KLaTi2O6 in Pmm2 was studied in GGA-PBE, where its lattice constant a equals 3.926 Å, its lattice constant b equals 7.856 Å, its lattice constant c equals 4.002 Å, its density equals 4.974 g/cm³ and its mean distance to the nearest neighbour equals 2.066 Å.